- Hg2Cd3STe4 (R3m): r²SCAN wavenumber of the lowest-lying optical phonon at the Brillouin zone centre (negative if imaginary) 16.18 cm^-1
- Ni2TiZrGe4 (P4mm), at 5 GPa: MACE-MPA-0 (machine-learned potential) wavenumber of the lowest-lying optical phonon at the Brillouin zone centre (negative if imaginary) 92.25 cm^-1
- NbLaBa2O6 (R-3), +1.6% biaxial strain in the (0001) plane: r²SCAN wavenumber of the lowest-lying optical phonon at the Brillouin zone centre (negative if imaginary) 63.90 cm^-1, average high-frequency dielectric constant 4.485, static refractive index n(0) averaged over directions 2.118, birefringence n∥ − n⊥ relative to the optic axis -0.027
- NiBaO2 (Cmcm), +2.4% shear strain between [001] and [010]: r²SCAN wavenumber of the lowest-lying optical phonon at the Brillouin zone centre (negative if imaginary) 37.65 cm^-1
- GaB2P2Sb (P3m1): GGA-PBEsol wavenumber of the lowest-lying optical phonon at the Brillouin zone centre (negative if imaginary) 83.84 cm^-1
- MnP-type WP, +4.5% biaxial strain in the (001) plane: GGA-PBEsol wavenumber of the lowest-lying optical phonon at the Brillouin zone centre (negative if imaginary) 114.0 cm^-1
- MoVSi3Ge (Cm), +4.5% biaxial strain in the (100) plane, other dimensions held: GGA-PBEsol wavenumber of the lowest-lying optical phonon at the Brillouin zone centre (negative if imaginary) 150.0 cm^-1
- In2Ba (Imma), +1.5% biaxial strain in the (001) plane: MACE-MPA-0 (machine-learned potential) wavenumber of the lowest-lying optical phonon at the Brillouin zone centre (negative if imaginary) 50.24 cm^-1
- TaS2 (R-3m), -1.6% biaxial strain in the (0001) plane: rVV10 wavenumber of the lowest-lying optical phonon at the Brillouin zone centre (negative if imaginary) 212.8 cm^-1
- PbAg2SrS4 (I-42m), +1.5% uniaxial strain along [100], other dimensions held: r²SCAN wavenumber of the lowest-lying optical phonon at the Brillouin zone centre (negative if imaginary) 60.30 cm^-1
- In2Al2PSb3 (P-4m2): GAM wavenumber of the lowest-lying optical phonon at the Brillouin zone centre (negative if imaginary) 48.74 cm^-1
- CuCsC2 (P4/mmm): GGA-PBEsol wavenumber of the lowest-lying optical phonon at the Brillouin zone centre (negative if imaginary) 27.37 cm^-1
- IrLiRb2Cl6 (I4/m): r²SCAN (remark: doubtful) wavenumber of the lowest-lying optical phonon at the Brillouin zone centre (negative if imaginary) 27.57 cm^-1, average high-frequency dielectric constant 3.209, static refractive index n(0) averaged over directions 1.792
- CuCdAlS3 (Cm), +2% biaxial strain in the (001) plane, other dimensions held: GGA-PBEsol wavenumber of the lowest-lying optical phonon at the Brillouin zone centre (negative if imaginary) 62.60 cm^-1
- 211 MAX phase AlNb2C: HSE wavenumber of the lowest-lying optical phonon at the Brillouin zone centre (negative if imaginary) 86.87 cm^-1
- InRhSc4 (P4/mmm), on the lattice of Hf4RhIn: MACE-MPA-0 (machine-learned potential) wavenumber of the lowest-lying optical phonon at the Brillouin zone centre (negative if imaginary) 70.54 cm^-1
- CoLaPoO6 (P312), +4.5% biaxial strain in the (0001) plane, other dimensions held: GGA-PBEsol wavenumber of the lowest-lying optical phonon at the Brillouin zone centre (negative if imaginary) 92.92 cm^-1
- Ga2Ni2RuCuV2 (C222): r²SCAN wavenumber of the lowest-lying optical phonon at the Brillouin zone centre (negative if imaginary) 77.20 cm^-1
- IrMo2Si3 (P4/mmm): MACE-MPA-0 (machine-learned potential) wavenumber of the lowest-lying optical phonon at the Brillouin zone centre (negative if imaginary) -56.38 cm^-1
- Mo2V5 (I4/mmm): HSE wavenumber of the lowest-lying optical phonon at the Brillouin zone centre (negative if imaginary) -35.07 cm^-1
- HgCdMgSe3 (P-4m2): GGA-PBEsol wavenumber of the lowest-lying optical phonon at the Brillouin zone centre (negative if imaginary) 20.96 cm^-1, mean phonon thermal conductivity κph at a temperature of 300 K 1.473 W/mK, lattice thermal conductivity perpendicular to the c axis at room temperature 1.760 W/mK, lattice thermal conductivity κL along c at room temperature 0.900 W/mK, κl,avg (300 K, no isotope scattering) 1.489 W/mK
- CuSO4 (I-4), on the lattice of AgSO4: r²SCAN (remark: doubtful: the cells may be in different spin or electronic states, so their differences needn't come from the stated change) wavenumber of the lowest-lying optical phonon at the Brillouin zone centre (negative if imaginary) 131.7 cm^-1
- AlGa2N3 (P3m1), +1.5% uniaxial strain along [0001]: r²SCAN wavenumber of the lowest-lying optical phonon at the Brillouin zone centre (negative if imaginary) 129.6 cm^-1, mean phonon thermal conductivity κph at a temperature of 300 K 131.5 W/mK, lattice thermal conductivity perpendicular to the c axis at room temperature 148.8 W/mK, lattice thermal conductivity κL along c at room temperature 97.03 W/mK, κl,avg (300 K, no isotope scattering) 146.0 W/mK
- Ag2ZnSnTe4 (I-4), +0.75% biaxial strain in the (001) plane: GGA-PBEsol wavenumber of the lowest-lying optical phonon at the Brillouin zone centre (negative if imaginary) 30.14 cm^-1
- FeLaSr2O6 (Fm-3m), on the lattice of Ba2LaFeO6: GGA-PBEsol (remark: doubtful: two programs disagree under PBEsol) wavenumber of the lowest-lying optical phonon at the Brillouin zone centre (negative if imaginary) -149.4 cm^-1
- Al4P2AsSb (Pmm2): GFN1-xTB (tight binding) wavenumber of the lowest-lying optical phonon at the Brillouin zone centre (negative if imaginary) 37.98 cm^-1
- CdBeO2 (P-4m2): PBEsol+D3(BJ)-ATM wavenumber of the lowest-lying optical phonon at the Brillouin zone centre (negative if imaginary) 160.8 cm^-1
- In4Zn4Sr3Ba (Pm): GGA-PBEsol wavenumber of the lowest-lying optical phonon at the Brillouin zone centre (negative if imaginary) 49.35 cm^-1
- Al2RhRu2Ti (Cmmm), +2.4% uniaxial strain along [010], other dimensions held: MACE-MPA-0 (machine-learned potential) wavenumber of the lowest-lying optical phonon at the Brillouin zone centre (negative if imaginary) 127.4 cm^-1
- IrNi5 (Cmmm), -0.75% biaxial strain in the (010) plane: r²SCAN wavenumber of the lowest-lying optical phonon at the Brillouin zone centre (negative if imaginary) 145.6 cm^-1
- GeSi5C5Sn (P3m1), +1.6% biaxial strain in the (0001) plane, other dimensions held: PET-MAD-S 1.6 (machine-learned potential) wavenumber of the lowest-lying optical phonon at the Brillouin zone centre (negative if imaginary) 81.45 cm^-1
- Sn5Si2C (P3m1): r²SCAN wavenumber of the lowest-lying optical phonon at the Brillouin zone centre (negative if imaginary) 34.45 cm^-1